Within r2SCAN+rVV10, amorphous 75.5HfO2–18.1BaO–6.4Al2O3 (mol%) (remark: a learned potential made the glass) is found to have a density (d) of 7.752 g/cc, a modulus of elasticity of 105 GPa, an average cation coordination number of 6.18, an avg. bond length of 2.233 Å and an energy of formation of -3.61 eV atom⁻¹.
Within r2SCAN+rVV10, amorphous Hf84Y9Ta7 oxide (remark: a learned potential made the glass) is found to have a density (d) of 8.932 g/cc, a modulus of elasticity of 146 GPa, an average cation coordination number of 6.40, an avg. bond length of 2.121 Å and an energy of formation of -3.69 eV atom⁻¹.
amorphous Si0.63Al0.37O1.298N0.345 was studied in a learned potential, where its mass per unit volume equals 2.625 g/cc, its total atomic number density equals 78.42 atoms/nm³ and its average cation coordination number equals 4.094.
amorphous 85.1TiO2–14.9La2O3 (mol%) was studied in r2SCAN+rVV10 (remark: a learned potential made the glass), where its density (d) equals 4.662 g/cc, its modulus of elasticity equals 101 GPa, its average cation coordination number equals 6.14, its avg. bond length equals 2.126 Å and its energy of formation equals -3.47 eV atom⁻¹.
Within r2SCAN+rVV10, amorphous 48.1Ga2O3–51.9ZnO (mol%) (remark: a learned potential made the glass) is found to have a density (d) of 5.271 g/cc, a modulus of elasticity of 101 GPa, an average cation coordination number of 4.32, an avg. bond length of 1.909 Å and an energy of formation of -1.87 eV atom⁻¹.
amorphous 64.2SnO2–21.2In2O3–14.5ZnO (mol%) was studied in r2SCAN+rVV10 (remark: a learned potential made the glass), where its density (d) equals 6.674 g/cc, its modulus of elasticity equals 120 GPa, its average cation coordination number equals 5.66, its avg. bond length equals 2.097 Å and its energy of formation equals -1.75 eV atom⁻¹.
amorphous 41.7La2O3–48.5ZrO2–9.8Ta2O5 (mol%) was studied in r2SCAN+rVV10 (remark: a learned potential made the glass), where its density (d) equals 6.326 g/cc, its modulus of elasticity equals 99.3 GPa, its average cation coordination number equals 6.62, its avg. bond length equals 2.322 Å and its energy of formation equals -3.65 eV atom⁻¹.
Within r2SCAN+rVV10, amorphous Ge5Se68Te27 (remark: a learned potential made the glass) is found to have a density (d) of 4.709 g/cc, a modulus of elasticity of 14.1 GPa, an average coordination number Z of 2.19, an avg. bond length of 2.498 Å and an energy of formation of 0.0583 eV atom⁻¹.